[DFT-PBEsol] TiGe2O6 (C2/c): elastic shear modulus = 48 GPa, elastic modulus (E) = 122 GPa